{"compound": "aqueous [TeO2(OH)4]²⁻", "system": "octahedral, singlet", "method": "ωB97M-V/SMD//B3LYP-D4 with 12 explicit outer waters", "average combined charge of the outer solvating waters in the intrinsic atomic orbital scheme [e]": -0.68}
{"compound": "[Al(OH)(H2O)5]²⁺ complex in water", "system": "S = 0 state in an octahedral environment", "method": "ωB97M-V/SMD//B3LYP-D4 with 12 explicit outer waters", "average combined charge of the outer solvating waters in the intrinsic atomic orbital scheme [e]": 0.66}
{"compound": "water-solvated C4H5NO2", "system": "singlet, protonated at amide N; ligand, in any protonation state: succinimidate", "method": "ωB97M-V/SMD//B3LYP-D4 with 12 explicit outer waters", "average combined charge of the outer solvating waters in the intrinsic atomic orbital scheme [e]": -0.09}
{"compound": "aqueous [Sr(OH)2(H2O)6]", "system": "square antiprismatic, singlet", "method": "ωB97M-V/SMD//B3LYP-D4 with 12 explicit outer waters", "average combined charge of the outer solvating waters in the intrinsic atomic orbital scheme [e]": -0.15}
{"compound": "Cu(H2O)4⁺ (aq)", "system": "singlet tetrahedral complex", "method": "ωB97M-V/SMD//B3LYP-D4 with 12 explicit outer waters", "average combined charge of the outer solvating waters in the intrinsic atomic orbital scheme [e]": 0.32}
{"compound": "aqueous [Ir(OH)4(H2O)2]⁻", "system": "octahedral, singlet", "method": "ωB97M-V/SMD//B3LYP-D4 with 12 explicit outer waters", "average combined charge of the outer solvating waters in the intrinsic atomic orbital scheme [e]": -0.53}
{"compound": "[Sc(OH)(H2O)5]²⁺ complex in water", "system": "S = 0 state in an octahedral environment", "method": "ωB97M-V/SMD//B3LYP-D4 with 12 explicit outer waters", "average combined charge of the outer solvating waters in the intrinsic atomic orbital scheme [e]": 0.67}
{"compound": "hydrated C4H4NO2⁻ ion in solution", "system": "singlet; ligand, in any protonation state: succinimidate", "method": "ωB97M-V/SMD//B3LYP-D4 with 12 explicit outer waters", "remark": "a structure keeps a stray imaginary mode", "average combined charge of the outer solvating waters in the intrinsic atomic orbital scheme [e]": -0.41}
{"compound": "hydrated C5H12NO2S⁺ ion in solution", "system": "singlet, protonated at amine N and carboxyl O; ligand, in any protonation state: L-methioninate", "method": "ωB97M-V/SMD//B3LYP-D4 with 12 explicit outer waters", "average combined charge of the outer solvating waters in the intrinsic atomic orbital scheme [e]": 0.19}
{"compound": "aqueous [As(OH)3]", "system": "trigonal pyramidal, singlet", "method": "ωB97M-V/SMD//B3LYP-D4 with 12 explicit outer waters", "remark": "a structure keeps a stray imaginary mode", "average combined charge of the outer solvating waters in the intrinsic atomic orbital scheme [e]": -0.01}